With r2SCAN+SOC, we obtain for BaZn2AgSi (space group I4mm, tetragonal) an energy of formation of -0.27 eV per atom.